Calculated properties

rhombohedral YMg2AsO6 (R3), R3 ordering, 23% unlike pairs by LDA (remark: doubtful: it includes the strain energy of another functional's geometry) -> energy relative to the R3 ordering with 100% unlike pairs 0.490 meV per atom
SrAuSe2 (C2/m) by r2SCAN+rVV10 (remark: doubtful: the cells may differ in a second way, such as a distortion that only some of them made, so their differences needn't come from the stated change) -> electronic density of states near the Fermi level (within about 0.2 eV) 0.859 states/eV per atom, average Fermi velocity 2.494 10⁵ m/s